Q: What does r2SCAN give for a self-localized hole in monoclinic B2Ba2ClHoO6 [P21/m]?
A: The E_trap is 0.82 eV, the level energy relative to the VBM (E − E_VBM) is 2.05 eV, the structural distortion energy ΔE_dist is 1.23 eV and the hopping barrier is 0.40 eV.